We ran GGA-PBE on tetragonal Mn6AlGaC2 in #123 and found that its magnetic moment is 0.81 Bohr magnetons per atom.